Relaxed structures from a DFT study of these cases:
- bulk polar (Pca21) Hf0.5Zr0.5O2; ordered alloy, stress-free
- bulk bcc Mo; stress-free
- a shorted capacitor of polar (Pca21) Hf0.5Zr0.5O2 (001) between Mo(110) electrodes; 8 cation planes thick, ordered alloy, bcc Mo strained to fit the film, abrupt single-domain model

They can include metastable forms, forms that only their symmetry keeps from distorting, and reference structures, such as a clean host or a free molecule. Many lattices were held, and may come from another functional. Learned potentials proposed many of the starting structures, and made any amorphous part.

A periodic stack of film and electrode (21 Hf, 55 Mo, 99 O, 6 V and 21 Zr atoms), relaxed in r2SCAN+rVV10 with its third lattice vector free:
202
Lattice="5.2453 0 0 0.0046 15.1053 0 -1.39 -7.0317 31.3167" pbc="T T T"
Zr 2.567 2.546 0.007
Hf 5.12 5.004 0.067
O 0.781 1.603 0.574
O 3.4 5.985 0.634
O 3.395 11.031 0.646
O 0.764 11.641 0.722
O 3.458 0.968 0.761
O 0.82 6.612 0.805
O 1.429 3.97 1.106
O 4.024 8.588 1.148
O 4.063 3.604 1.209
O 1.383 9.081 1.166
O 4.023 13.623 1.181
O 1.38 14.121 1.181
Zr 2.808 -0.088 2.517
Hf 0.185 2.586 2.455
Zr 2.782 5.001 2.481
Hf 0.182 7.688 2.5
Zr 2.797 10.042 2.469
Hf 0.182 12.689 2.48
O 1.946 1.648 3.129
O 4.583 0.923 3.201
O 4.555 5.974 3.163
O 1.933 6.694 3.2
O 4.573 10.999 3.178
O 1.95 11.74 3.166
O 3.856 3.607 3.712
O 1.205 3.992 3.68
O 3.865 8.646 3.715
O 1.232 9.055 3.727
O 3.886 13.658 3.738
O 1.236 14.071 3.734
Hf -0.155 -0.08 5.026
Zr 2.469 2.621 5.004
Hf -0.162 4.964 4.994
Zr 2.464 7.665 5.031
Hf -0.165 9.999 5.016
Zr 2.463 12.685 5.035
O 3.315 0.893 5.658
O 0.696 1.637 5.688
O 3.326 5.931 5.662
O 0.687 6.675 5.689
O 3.315 10.957 5.668
O 0.682 11.713 5.686
O 1.393 4.005 6.239
O 1.383 -1.034 6.265
O 4.037 3.587 6.251
O 4.032 8.621 6.267
O 1.382 9.042 6.268
O 4.032 13.657 6.268
Zr 2.796 -0.061 7.546
Hf 0.185 2.641 7.528
Zr 2.808 4.981 7.539
Hf 0.185 7.67 7.545
Hf 0.177 12.697 7.544
Zr 2.803 10.004 7.557
O 4.578 0.926 8.203
O 1.948 1.673 8.189
O 4.588 5.949 8.204
O 1.961 6.713 8.175
O 4.583 10.975 8.2
O 1.96 11.749 8.16
O 3.873 -1.439 8.786
O 1.232 -1.024 8.784
O 3.888 3.595 8.788
O 1.24 4.013 8.786
O 3.888 8.619 8.802
O 1.24 9.046 8.806
Hf -0.161 -0.074 10.049
Zr 2.469 2.641 10.066
Hf -0.154 4.968 10.066
Zr 2.462 7.666 10.087
Hf -0.176 9.984 10.077
Zr 2.458 12.678 10.065
O 3.319 0.902 10.706
O 0.696 1.638 10.746
O 3.308 5.909 10.683
O 0.681 6.698 10.708
O 3.283 10.93 10.672
O 0.645 11.741 10.66
O 4.016 -1.441 11.294
O 1.366 -1.027 11.305
O 4.036 3.582 11.329
O 1.395 4.01 11.322
O 4.011 8.606 11.346
O 1.369 9.054 11.34
Hf 0.152 -2.433 12.544
Zr 2.787 -0.061 12.56
Hf 0.196 2.628 12.579
Zr 2.834 5.001 12.596
Hf 0.211 7.681 12.599
Zr 2.805 10.004 12.63
O 4.621 10.903 13.131
O 1.974 11.803 13.071
O 1.964 1.68 13.246
O 4.663 5.895 13.16
O 2.009 6.752 13.168
O 4.575 0.913 13.269
O 3.855 -1.458 13.794
O 1.222 -1.019 13.831
O 1.28 4.01 13.84
O 3.939 3.578 13.882
O 3.929 8.568 13.883
O 1.26 9.06 13.888
Zr 2.365 -2.452 15.048
Hf -0.214 -0.173 15.066
Zr 2.499 2.672 15.092
Hf -0.091 5.016 15.07
Hf -0.222 9.955 15.123
Zr 2.494 7.695 15.158
O 3.104 10.791 15.379
O 0.465 -3.275 15.475
O 3.286 5.85 15.513
O 0.604 6.83 15.575
O 3.285 0.865 15.746
O 0.661 1.65 15.702
O 3.861 -1.527 16.255
O 1.284 -1.06 16.439
O 4.086 3.67 16.448
O 1.459 4.006 16.373
O 1.318 9.083 16.437
O 3.935 8.648 16.52
V 0.11 2.545 17.201
V 0.065 -2.441 17.326
V 2.906 -0.107 17.407
V 2.984 5.099 17.402
V 0.379 7.651 17.43
V 2.698 10.147 17.356
O 4.141 -3.856 17.723
O 1.548 -3.538 17.706
O 1.871 6.511 17.725
O -0.741 6.142 17.95
O 4.07 1.522 18.108
O 1.471 0.768 18.298
O -0.806 -0.994 18.374
O 0.746 3.508 18.65
O -0.001 9.044 18.669
Mo 1.329 -3.258 19.715
Mo -0.581 4.868 19.657
Mo 3.997 10.364 19.684
Mo 0.737 -0.648 19.765
Mo 2.938 0.861 19.827
Mo 2.462 3.637 19.826
Mo 2.032 6.38 19.762
Mo -0.82 7.577 19.845
Mo 1.716 9.087 19.806
Mo 3.545 -2.015 19.91
Mo -0.009 2.103 19.944
Mo 0.613 6.952 21.912
Mo 2.577 -4.058 21.998
Mo -0.286 -2.692 21.965
Mo 2.095 -1.286 21.972
Mo -0.786 0.028 21.994
Mo 1.553 1.442 21.987
Mo 3.954 2.816 21.979
Mo 1.095 4.222 21.95
Mo 3.46 5.559 21.967
Mo 3.042 8.327 21.965
Mo 0.196 9.718 21.961
Mo -0.338 4.877 24.121
Mo 2.044 6.255 24.132
Mo -0.811 7.637 24.127
Mo 1.575 8.987 24.145
Mo 3.977 -4.74 24.161
Mo 1.14 -3.369 24.157
Mo 3.511 -2.003 24.169
Mo 0.624 -0.63 24.185
Mo 2.999 0.753 24.182
Mo 0.136 2.124 24.15
Mo 2.517 3.503 24.161
Mo -0.347 -2.715 26.34
Mo 1.094 4.166 26.294
Mo 3.511 5.556 26.289
Mo 0.638 6.918 26.294
Mo 3.003 8.316 26.33
Mo 0.15 -5.414 26.352
Mo 2.525 -4.099 26.37
Mo 2.039 -1.336 26.364
Mo -0.797 0.096 26.383
Mo 1.57 1.444 26.374
Mo 3.945 2.806 26.374
Mo 2.019 6.137 28.339
Mo 3.539 -2.014 28.435
Mo 0.728 -0.679 28.39
Mo 2.492 3.588 28.432
Mo -0.719 7.67 28.352
Mo 1.055 -3.496 28.544
Mo -0.416 4.858 28.548
Mo 1.614 -6.231 28.58
Mo 3.823 -4.908 28.61
Mo 2.973 0.652 28.599
Mo 0.145 2.316 28.56
O -0.053 -2.04 29.806
O 2.76 -3.319 29.932
O 1.997 2.154 29.922
O -0.744 1.316 30.127
O -0.672 6.443 30.057
O 1.923 7.284 30.092
Hf 3.67 7.957 31.25
Zr 1.049 0.629 31.27
Hf 3.679 2.974 31.282
Zr 1.034 5.685 31.27

A periodic stack of film and electrode (21 Hf, 55 Mo, 99 O, 6 V and 21 Zr atoms), relaxed in r2SCAN+rVV10 with its third lattice vector free:
202
Lattice="5.2453 0 0 0.0046 15.1053 0 1.9615 3.9601 31.6867" pbc="T T T"
V 4.681 5.347 0.229
O 3.08 1.029 0.441
O 0.514 11.41 0.639
O 0.46 1.203 0.747
O 3.237 6.21 0.695
O 0.67 6.458 0.73
O 3.209 11.065 0.707
O 1.704 3.483 1.082
O 4.371 3.902 1.161
O 1.782 13.53 1.166
O 4.387 13.953 1.206
O 4.55 9.024 1.344
O 1.894 8.515 1.384
Hf 0.16 2.521 2.415
Zr 2.73 4.887 2.417
Hf 0.193 12.575 2.397
Zr 2.766 14.929 2.396
Hf 0.224 7.658 2.5
Zr 2.901 9.896 2.511
O 4.43 0.924 3.205
O 1.835 1.489 3.16
O 4.482 5.938 3.172
O 1.881 11.565 3.204
O 1.852 6.495 3.296
O 4.52 11.018 3.338
O 3.808 3.525 3.618
O 1.176 3.898 3.62
O 3.828 13.601 3.646
O 1.194 13.986 3.629
O 3.902 8.53 3.77
O 1.257 8.968 3.773
Zr 2.471 2.496 4.927
Hf 5.084 4.919 4.911
Zr 2.489 12.564 4.943
Hf 5.079 14.951 4.923
Zr 2.468 7.553 5.021
Hf 5.109 9.92 5.036
O 3.336 0.83 5.685
O 0.705 1.51 5.679
O 3.355 5.867 5.703
O 0.703 6.546 5.761
O 3.352 10.908 5.762
O 0.75 11.571 5.776
O 4.068 3.518 6.177
O 1.426 3.881 6.178
O 4.076 13.583 6.206
O 1.427 13.953 6.198
O 4.055 8.552 6.293
O 1.413 8.916 6.292
Hf 5.421 2.538 7.456
Zr 2.794 4.873 7.48
Hf 5.425 7.566 7.542
Zr 2.8 9.92 7.548
Hf 5.434 12.619 7.501
Zr 2.803 14.954 7.485
O 1.933 1.561 8.174
O 4.548 5.885 8.245
O 1.941 6.583 8.229
O 4.573 15.953 8.203
O 4.558 10.943 8.293
O 1.92 11.609 8.28
O 3.859 3.51 8.738
O 1.209 3.906 8.74
O 3.864 8.559 8.819
O 1.223 8.933 8.815
O 3.864 13.587 8.758
O 1.227 13.976 8.763
Zr 2.452 2.534 10.006
Hf 5.078 4.871 10.017
Hf 5.089 14.957 10.011
Zr 2.465 7.546 10.06
Hf 5.099 9.91 10.053
Zr 2.486 12.607 10.051
O 0.686 1.552 10.713
O 3.322 5.842 10.733
O 0.676 6.581 10.747
O 3.311 15.911 10.677
O 3.381 10.923 10.839
O 0.732 11.57 10.833
O 4.027 3.501 11.287
O 1.387 3.916 11.286
O 4.058 8.559 11.347
O 4.062 13.58 11.296
O 1.405 13.968 11.297
O 1.412 8.933 11.35
Hf 5.429 2.56 12.541
Zr 2.81 15.001 12.537
Zr 2.804 4.867 12.571
Hf 5.432 7.554 12.579
Zr 2.812 9.893 12.591
Hf 5.444 12.618 12.567
O 4.583 5.848 13.234
O 1.97 6.636 13.199
O 4.627 15.912 13.167
O 1.974 16.727 13.168
O 1.941 11.613 13.279
O 4.484 11.03 13.59
O 3.879 3.477 13.833
O 1.226 3.938 13.84
O 3.919 13.61 13.809
O 1.28 13.959 13.82
O 3.894 8.557 13.882
O 1.247 8.956 13.904
Zr 2.586 12.608 15.032
Hf 5.073 14.989 15.034
Zr 2.402 2.565 15.096
Hf 5.025 4.855 15.1
Zr 2.421 7.47 15.113
Hf 5.103 9.82 15.165
O 3.243 15.877 15.548
O 3.205 5.726 15.623
O 5.877 16.698 15.62
O 5.843 6.606 15.714
O 1.121 11.369 15.829
O 1.384 13.866 16.25
O 3.928 3.437 16.406
O 1.225 3.954 16.42
O 3.917 8.524 16.384
O 3.897 11.141 16.437
O 4.03 13.657 16.417
O 1.34 8.846 16.534
Hf 5.471 12.48 17.342
Zr 2.713 15.053 17.521
Hf 5.363 2.519 17.593
Zr 2.761 4.682 17.689
Hf 5.315 7.552 17.657
Zr 2.78 9.824 17.681
O 2.026 16.929 17.891
O 4.605 15.802 17.959
O 4.089 6.077 18.084
O 1.452 6.205 18.45
O 1.654 11.358 18.453
O 1.173 13.931 18.695
Mo 4.729 15.817 20.048
Mo 2.03 17.26 20.017
Mo 5.937 10.201 20.082
Mo 4.34 3.428 20.191
Mo 1.422 4.796 20.163
Mo 4.007 6.192 20.191
Mo 1.302 7.563 20.164
Mo 3.686 8.907 20.177
Mo 3.046 11.694 20.166
Mo 5.275 13.033 20.3
Mo 2.444 14.423 20.316
Mo 2.957 4.119 22.309
Mo 5.373 5.491 22.313
Mo 2.521 6.862 22.311
Mo 4.933 8.232 22.334
Mo 2.064 9.635 22.303
Mo 4.462 10.972 22.315
Mo 1.573 12.333 22.339
Mo 3.946 13.742 22.34
Mo 6.297 15.141 22.319
Mo 3.442 16.498 22.3
Mo 5.839 17.831 22.288
Mo 4.41 3.41 24.495
Mo 1.551 4.782 24.474
Mo 3.955 6.169 24.496
Mo 6.357 7.554 24.47
Mo 3.492 8.915 24.492
Mo 5.871 10.279 24.487
Mo 3.016 11.685 24.509
Mo 5.377 13.047 24.504
Mo 2.513 14.453 24.521
Mo 4.883 15.801 24.505
Mo 2.037 17.178 24.481
Mo 5.384 5.503 26.628
Mo 6.811 12.393 26.641
Mo 2.989 4.125 26.693
Mo 2.505 6.858 26.65
Mo 4.909 8.247 26.694
Mo 2.053 9.628 26.685
Mo 4.432 10.998 26.689
Mo 3.957 13.766 26.731
Mo 6.335 15.135 26.669
Mo 3.464 16.511 26.749
Mo 5.817 17.868 26.702
Mo 6.794 4.783 28.83
Mo 3.985 6.202 28.776
Mo 3.518 8.938 28.843
Mo 6.025 10.418 28.773
Mo 5.474 13.152 28.797
Mo 2.056 17.182 28.817
Mo 6.314 7.53 28.866
Mo 2.936 11.733 28.868
Mo 2.511 14.345 28.91
Mo 5.008 15.881 28.943
Mo 4.602 18.691 29.009
O 4.168 10.443 30.034
O 3.199 15.932 30.035
O 2.324 6.241 30.129
O 4.581 7.566 30.181
O 6.937 9.034 30.188
O 2.566 18.654 30.233
O 5.115 17.407 30.558
O 2.774 12.955 30.677
O 5.356 12.715 30.828
V 6.563 14.003 31.395
V 6.508 3.962 31.544
V 3.74 6.133 31.491
V 4.018 11.667 31.477
V 4.047 16.174 31.671
